Simulation summary

## Ba2Pd6PtP (C2/m)
DFT (r2SCAN) results
states at the Fermi level: 0.41 per eV per atom

## Li3MnAsO6 (C2)
r²SCAN+U results
mean Bader basin volume (Li): 2.9 Å³
mean Bader basin volume (Mn): 6.6 Å³
mean Bader basin volume (As): 5.8 Å³
mean Bader basin volume (O): 13.1 Å³